Computed values

[HSE06] NaLi2Sb (space group Fm-3m): volume = 19.6 Å³ per atom
[derived from a search for surface states (r²SCAN)] benitoite-type BaSi4O9: share of the crystal's semilocal gap that the face keeps = 82 %
[r2SCAN] MgBe3TeSe3 (space group Pmn2_1): formation energy = -0.92 eV per atom
[r2SCAN] Ca8Gd15AuO32 (space group C2/m): density = 6.19 g/cm³, energy above competing phases = 93 meV/atom, cohesive energy = 6.40 eV/atom